## NiSi (MnP-type), (011) twin boundary, Ru on Si site, most stable solute configuration, Γ = 1/0.66 atoms/nm²
r2SCAN meta-GGA results
distance from the Ru solute to the nearest Ni atom: 2.44 Å
distance from the Ru solute to the nearest Si atom: 2.46 Å
net Bader charge of the Ru solute: -0.36 e
V$_{Voronoi}$ of the Ru solute: 13.2 Å3